1. PdNiCuIn2 (P3m1, no. 156), (11-20)-oriented surface, 4.3 Å film: HSE06 (remark: doubtful: it includes the strain energy of another functional's geometry) specific surface energy 1.03 J m⁻²
2. Ag5Al2 (I4/mmm, no. 139), (110)-oriented surface, 6.5 Å film: LDA (remark: doubtful: it includes the strain energy of another functional's geometry) specific surface energy 1.33 J m⁻²
3. ScNiAl2 (Cmcm, no. 63), (001)-oriented surface, 16.6 Å film: r²SCAN+rVV10 specific surface energy 2.26 J m⁻²
4. Pb3Se2Te (P-3m1, no. 164), (11-20)-oriented surface, 8.8 Å film: HSE06 specific surface energy 0.24 J m⁻²
5. BaAu5 (P6/mmm), (10-10) surface, 4.0 Å film: r²SCAN+rVV10 (remark: doubtful: it includes the strain energy of another functional's geometry) specific surface energy 1.24 J m⁻²
6. AgGaTe2 (R3m, no. 160), (11-20)-oriented surface, 11.1 Å film: PBEsol specific surface energy 0.19 J m⁻²
7. HfZr2Ag (P4/mmm), (110) surface, 4.4 Å film: HSE12s (remark: doubtful: it includes the strain energy of another functional's geometry) specific surface energy 1.60 J m⁻²
8. Ta5Ru6Cu (Immm, no. 71), (001)-oriented surface, 19.7 Å film: PET-OMat-S (machine-learned potential) specific surface energy 2.31 J m⁻²
9. B5P2AsSb2 (C2, no. 5), (100)-oriented surface, 7.7 Å film: HSE06 (remark: doubtful: it includes the strain energy of another functional's geometry) specific surface energy 1.92 J m⁻²
10. LiYS2 (I41/amd, no. 141), (001)-oriented surface, 11.0 Å film: MACE-MPA-0 (machine-learned potential) specific surface energy 0.50 J m⁻²
11. ZrRh5Al4 (P4/mmm, no. 123), (101)-oriented surface, 8.7 Å film: HSE06 (remark: doubtful: it includes the strain energy of another functional's geometry) specific surface energy 2.57 J m⁻²
12. Mg5Au3 (I4/mcm), (100) surface, 10.6 Å film: PET-OMat-S (machine-learned potential) specific surface energy 0.95 J m⁻²